gas-phase reaction La(iPr-amd)3 → La(iPr-amd)2 + iPr-amd, iPr-amd: N,N'-diisopropylacetamidinato | PBE0-D3(BJ) | minimum La-N distance to the leaving ligand in the reactant 2.516 angstrom | maximum La–N bond distance to the dissociating ligand in the undissociated reactant 2.527 angstrom | total WMBO to the leaving ligand 0.91 | net Bader charge on the leaving group in the reactant -0.73 e | electronic dissociation energy to unrelaxed fragments 507 kJ/mol